Simulation summary

crystal  case  functional  remark  mean bond length of F bound to 1 cation (at the face with the higher vacuum level) [Å]  mean Bader charge of F bound to 1 cation (at the face with the higher vacuum level) [e]  average bond length of 2-fold coordinated F at the surface with the higher vacuum level [Å]  average Bader charge of F bonded to 2 cations at the surface with the higher vacuum level [e]  average bond length of 3-fold coordinated O at the surface with the higher vacuum level [Å]  average Bader charge of O bonded to 3 cations at the surface with the higher vacuum level [e]
free-standing Hf0.5Zr0.5O2 slab (parent phase: monoclinic P21/c, orientation: (110), cation layers: 8)  hafnium and zirconium occupying alternate planes, 3 HF added to each face of the 38 Å² cell  r2SCAN+rVV10  not checked against measurements; sensitive to the arrangement of H  1.98  -0.74  2.14  -0.77  2.08  -1.30